First-principles data

amorphous phase of In-Ga-Zn-O with 3:2:1 cation stoichiometry, O atom (bonded to 2 In and 1 Ga; 3.62 Å from the defect) at an O vacancy holding two H (charge 0; as two H on metals; the missing O was bonded to 2 In, 1 Ga and 1 Zn; nearest metals Zn at 1.7 Å, Ga at 2.0 Å, In at 2.8 Å, In at 2.8 Å and In at 3.2 Å) by r2SCAN (remark: not checked against measurements; a learned potential made the glass; includes a lasting rearrangement of the glass; with the core hole its sign may differ) => initial-state O 1s core-level shift (CLS) from the mean O binding energy in the defect-free film -0.43 eV, initial-state ΔBE(O 1s) vs. the same atom without the defect -0.30 eV
a-InGaZnO₄, O atom (of a hydroxyl; neighbours Ga at 1.88 Å (which has 4 O), In at 2.23 Å (6 O); H at 0.992 Å; 0.99 Å from the defect) at interstitial H (charge +1; as a hydroxyl; nearest metals Ga at 2.5 Å, Ga at 2.5 Å, In at 2.8 Å, In at 2.8 Å and Ga at 3.2 Å) by r2SCAN (remark: not checked against measurements; a learned potential made the glass; includes a lasting rearrangement of the glass; without the cell's charged background, about 0.2 eV higher per unit of positive charge; with the core hole its sign may differ) => initial-state O 1s core-level shift (CLS) from the mean O binding energy in the defect-free film 0.02 eV, initial-state ΔBE(O 1s) vs. the same atom without the defect 0.59 eV
a-Ga₂O₃, O atom (bonded to 3 Ga; 3.15 Å from the defect) (the lower in shift of 2 such) at an O vacancy holding two H (charge +2; as one H on metal and a hydroxyl; the missing O was bonded to 3 Ga; nearest metals Ga at 1.7 Å, Ga at 2.1 Å, Ga at 2.9 Å, Ga at 3.3 Å and Ga at 3.4 Å) by r2SCAN (remark: not checked against measurements; a learned potential made the glass; without the cell's charged background, about 0.2 eV higher per unit of positive charge; with the core hole its sign may differ) => initial-state O 1s core-level shift (CLS) from the mean O binding energy in the defect-free film 0.04 eV, initial-state ΔBE(O 1s) vs. the same atom without the defect 0.18 eV
indium gallium oxide (amorphous, 2 In per 1 Ga), O atom (bonded to 2 In and 1 Ga; 3.61 Å from the defect) at an O vacancy (charge 0; the missing O was bonded to 2 In and 2 Ga; nearest metals In at 1.8 Å, Ga at 1.8 Å, In at 2.1 Å, Ga at 2.3 Å and Ga at 3.7 Å) by r2SCAN (remark: not checked against measurements; a learned potential made the glass; with the core hole its sign may differ) => initial-state O 1s core-level shift (CLS) from the mean O binding energy in the defect-free film -0.57 eV, initial-state ΔBE(O 1s) vs. the same atom without the defect -0.32 eV